We ran PBEsol on the AlCoMnB₂(010) surface (space group Amm2) (7.2 Å slab) and found that its magnetic moment per atom is 0.2 μ_B/atom.

When Pd₂Co₃Fe (space group P3m1) is calculated with PBEsol, the magnetic moment per atom is 1.4 μ_B/atom.

We ran r2SCAN+rVV10 on Hf₂VSe₆ (space group P3̄1m) and found that its magnetic moment per atom is 0.1 μ_B/atom.

When the Al₂CoFe(110) surface (space group Fm3̄m) (10.0 Å slab) is calculated with r2SCAN, the magnetic moment per atom is 0.5 μ_B/atom.

We ran PBEsol+SOC on HoFe2B2 (space group I4/mmm) and found that its magnetic moment per atom is 1.0 μ_B/atom.

We ran PBEsol on CsPrS2 (space group R-3m) and found that its magnetic moment per atom is 0.5 μ_B/atom.

We ran HSE03 on a sheet of monoclinic VTe2 (space group C2/m) (2 layers) and found that its magnetic moment per atom is 0.5 μ_B/atom.

We ran PBEsol+SOC on a (100)-oriented slab of AlIr₄ (roughly 9 Å in thickness, a {310} face of the cubic parent, outermost iridium substituted with cobalt) and found that its magnetic moment per atom is 0.3 μ_B/atom.

When the Ni₄PtCo₂(100) surface (space group Imm2) (3.8 Å slab) is calculated with WC, the magnetic moment per atom is 1.0 μ_B/atom.

When the VRb₂Cl₄Br₂(101) surface (space group I4/mmm) (11.5 Å slab) is calculated with PBEsol, the magnetic moment per atom is 0.1 μ_B/atom.

When the (11-20) surface of wurtzite MnTe (space group P63mc) (4.4 Å film) is calculated with HSE06 (remark: not the ground state), the magnetic moment per atom is 2.5 μ_B/atom.

We ran PBEsol on NiCo₂Y₃ (space group P4/mmm) and found that its magnetic moment per atom is 0.1 μ_B/atom.